First-principles data

We ran ωB97X-D3(BJ) on gaseous GeCl2⁻ (doublet, anion of: germanium dichloride) and found that its Hirshfeld charge on the Ge atom is -0.21 e, its Hirshfeld charge on each Cl atom is -0.39 e, its Hirshfeld spin population on the Ge atom is 0.86 and its Hirshfeld spin population on each Cl atom is 0.07.